Simulation summary

According to PET-MAD-S 1.6+D3(BJ) (machine-learned potential), C<sub>2</sub>F<sub>6</sub>S (P2<sub>1</sub>/m) (under 1 GPa) has a cell volume per atom of 13 Å3/atom.

According to r²SCAN, ordered Cd<sub>0.8</sub>Mg<sub>0.2</sub>Te (I-4m2) has a density of 5.283 g cm⁻³, a mean nearest-neighbour distance of 2.827 Å, a unit-cell parameter a of 4.629 Å, a lattice constant c of 32.62 Å and an average Te-site bond length (4 nearest neighbors) of 2.832 Å.

At the r²SCAN level, ZnCd<sub>5</sub>S<sub>2</sub>Te<sub>4</sub> (P3m1) shows a CBM effective mass of 0.11 m_0.

According to rVV10, HRhS<sub>2</sub> (Pmn2<sub>1</sub>) (-1% (010) biaxial strain) has a cell volume per atom of 16 Å3/atom.